Calculated properties

## m-ZrO$_{2}$ (111) slab in vacuum (P21/c, 5 cation layers), 6 H$_{2}$O(ads) per side per cell, cell area 49 Å²
LDA on r2SCAN+rVV10 geometries results
remark: the same calculation in r2SCAN+rVV10 missed its lab check
surface energy (mean of both faces, relative to the crystal and free H2O at 0 K): -1.25 J/m2
energy change from the bare film (per H2O taken up, negative if favorable): -1.424 eV

## free-standing α-PbO$_{2}$-type (Pbcn) TiO$_{2}$(001) slab with 5 cation layers, indices defined for lattice constants 4.5, 5.5, 4.9 Å, nothing adsorbed
HSE06 on r2SCAN+rVV10 geometries results
remark: not checked against measurements
surface energy (mean of both faces): 1.21 J/m2
magnitude of the difference between its faces' vacuum levels: 0.00 eV

## a free-standing (001) film of 6 cation layers cut from monoclinic (P21/c) HfO2, with 1 × (3 O replaced by 2 N) on each face per 26 Å² cell
r2SCAN+rVV10 results
remark: not checked against measurements
surface energy (mean of both faces, relative to the crystal and free NH3 and H2O at 0 K): 5.41 J/m2
energy relative to the bulk monoclinic (P21/c) phase and free NH3 and H2O at 0 K: 1483.7 meV per cation
energy change from the bare film (per 3 O replaced by 2 N, taking up NH3 and giving off H2O, negative if favorable): 5.557 eV
magnitude of the difference between its faces' vacuum levels: 0.00 eV
change in ionisation energy from the bare film (from the bulk band edge, mean of both faces): 0.31 eV

## a free-standing (001) film of 6 cation layers cut from polar orthorhombic (Pca21) Hf0.5Zr0.5O2, polar axis c, Hf and Zr in alternate planes, in-plane lattice relaxed, with areas as cut, with 1 × (OH⁻ added on the positive face and H⁺ added on the negative face) per 26 Å² cell
r2SCAN on r2SCAN+rVV10 geometries results
remark: not checked against measurements
surface energy (mean of both faces, relative to the crystal and free H2O at 0 K): 1.24 J/m2
energy relative to the bulk monoclinic (P21/c) phase and free H2O at 0 K: 396.4 meV per cation
energy of the crystal that it was cut from relative to the bulk monoclinic (P21/c) phase: 55.3 meV per cation

## isolated slab of 6 cation layers cleaved from bulk α-Al$_{2}$O$_{3}$ (corundum, R$\bar{3}$c) along the (10$\bar{1}$0) plane, indices defined for lattice constants 4.8, 4.8, 13.0 Å, nothing adsorbed
PBEsol on r2SCAN+rVV10 geometries results
remark: not checked against measurements
surface energy (mean of both faces): 2.29 J/m2
energy relative to the bulk α (corundum, R-3c) phase: 733.4 meV per cation
magnitude of the difference between its faces' vacuum levels: 0.00 eV

## Cu (Fm-3m), (775) surface, unreconstructed, vicinal to (111)
LDA on rescaled PBEsol geometries results
remark: not checked against measurements
surface energy: 1.90 J/m2
expt.: Cu (Fm-3m): mean surface energy = 1.7 J/m² (approximate, solid-vapour)

## Rh$_{2}$Si (012) (Pnma), outer planes as cut: Si/Si/Rh/Rh at depths of 0.0/0.2/0.4/0.5 Å, axes: 5.5 × 3.9 × 7.4 Å
optB88-vdW//rev-vdW-DF2 results
remark: not checked against measurements
surface energy (at mid-range chemical potentials): 2.13 J/m2

## a free-standing (11-20) film of 5 cation layers cut from hexagonal (P-3m1) La2O3, indexed on a 3.9 × 3.9 × 6.1 Å cell, bare
r2SCAN+rVV10 results
remark: not checked against measurements
surface energy (mean of both faces): 1.31 J/m2
energy relative to the bulk hexagonal (P-3m1) phase: 677.8 meV per cation
magnitude of the difference between its faces' vacuum levels: 0.00 eV

## TiSi$_{2}$ (010) (Fddd), outer planes as cut: Si/Ti/Si/Si at depths of 0.0/0.7/1.4/2.1 Å, axes: 4.8 × 8.3 × 8.5 Å
optB88-vdW//rev-vdW-DF2 results
remark: not checked against measurements; in this method the crystal is unstable against its neighbouring phases
surface energy: 1.89 J/m2

## free-standing fluorite (Fm-3m) CeO$_{2}$(110) slab with 8 cation layers, 1 H$_{2}$O(ads) per side per cell, cell area 42 Å²
r2SCAN on r2SCAN+rVV10 geometries results
remark: the same calculation in r2SCAN+rVV10 missed its lab check
surface energy (mean of both faces, relative to the crystal and free H2O at 0 K): 0.81 J/m2
energy change from the bare film (per H2O taken up, negative if favorable): -1.056 eV

## NbAl3 (I4/mmm), (101) surface, outer planes as cut: Al/Al/Nb/Al at depths of 0.0/0.9/1.8/2.6 Å, axes: 3.8 × 3.8 × 8.6 Å
r2SCAN+rVV10//rev-vdW-DF2 results
remark: not checked against measurements
surface energy (at mid-range chemical potentials): 2.21 J/m2

## 6-cation-layer rutile (P42/mnm) SnO$_{2}$(101) slab in vacuum, clean film held at -2% biaxial lattice strain
r2SCAN+rVV10 results
remark: not checked against measurements
surface energy (mean of both faces, relative to the equally strained crystal): 1.88 J/m2
energy relative to the bulk rutile (P42/mnm) phase without strain: 541.5 meV per cation
energy of the equally strained crystal that it was cut from relative to the bulk rutile (P42/mnm) phase without strain: 31.4 meV per cation
magnitude of the difference between its faces' vacuum levels: 0.00 eV

## PtSi (201) (Pnma), outer planes as cut: Pt/Si/Pt/Si at depths of 0.0/0.1/0.3/0.6 Å, axes: 5.7 × 3.6 × 6.0 Å
RPBE//rev-vdW-DF2 results
remark: not checked against measurements
surface energy: 1.11 J/m2

## TiN (Fm-3m), (7 -1 1) surface, unreconstructed, vicinal to (100), lowest-energy edge termination in PBEsol at midway chemical potentials, whose least coordinated atom is N with 3 neighbours, with 0.5 more N atoms per period than the crystal and its terraces would have
LDA on rescaled PBEsol geometries results
remark: not checked against measurements
surface energy (chemical potentials midway between the pure elements' limits): 2.26 J/m2

## a free-standing (11-20) film of 6 cation layers cut from α (corundum, R-3c) Ga2O3, indexed on a 5.0 × 5.0 × 13.4 Å cell, with 2 HF taken up on each face per 39 Å² cell
one-shot HSE06 on r2SCAN+rVV10 orbitals and geometries results
remark: not checked against measurements
surface energy (mean of both faces, relative to the crystal and free HF at 0 K): -0.04 J/m2
energy relative to the bulk β (C2/m) phase and free HF at 0 K: 64.5 meV per cation
energy of the crystal that it was cut from relative to the bulk β (C2/m) phase: 72.4 meV per cation
energy change from the bare film (per HF taken up, negative if favorable): -1.765 eV

## Rh (Fm$\bar{3}$m), (5 $\bar{1}$ 1) face, off-cut from (100), not reconstructed
GGA-PBEsol results
remark: not checked against measurements
surface energy: 2.94 J/m2

## TiSi (Pnma), (010) surface, axes: 6.5 × 3.6 × 5.0 Å
r2SCAN+rVV10//rev-vdW-DF2 results
remark: not checked against measurements
surface energy: 2.24 J/m2

## MoSi$_{2}$, (2 1 $\bar{1}$) face, C11b structure, unreconstructed, vicinal to (110), second lowest-energy edge termination in PBEsol at midway chemical potentials, whose least coordinated atom is Si with 5 neighbours, with 1 more Si atom per period than the crystal and its terraces would have
LDA on rescaled PBEsol geometries results
remark: not checked against measurements
surface energy (chemical potentials midway between the pure elements' limits): 2.81 J/m2